DFT results

Crystal & Symmetry & Functional & Imaginary part of the interband dielectric function at 3 eV & Imaginary part of the interband dielectric function at 5 eV \\
\hline
strontium niobium sulfide SrNb3S6 & P63/mcm & r²SCAN & 8.5 & 10 \\